Calculated properties

orthorhombic CaIrAl2 (Pnma) was studied in r²SCAN, where its heat of formation equals -0.8 eV per atom.
orthorhombic arsenous chloride (P212121) was studied in r2SCAN+rVV10, where its mean Bader basin volume V_Bader of As equals 18.4 Å³ and its mean Bader basin volume V_Bader of Cl equals 30.3 Å³.
Within r²SCAN, rhombohedral Rb2NpW3O12 (R-3m) is found to have a magnitude of the spin contribution to the neptunium magnetic moment in the presence of SOC of 2.35 Bohr magnetons.
double perovskite Sm2CoMnO6 was studied in r2SCAN+U, where its net non-4f magnetic moment equals 6 μB per formula unit and its magnetization excluding 4f moments equals 0.62 T.